orthorhombic GaHf$_{2}$In (Amm2) was studied in DFT (PBEsol), where its softest optical mode frequency at q = 0 (negative if unstable) equals 69.91 1/cm, its electron-phonon coupling strength λ equals 0.546 and its electronic mean free path at T = 300 K equals 3.988 nm.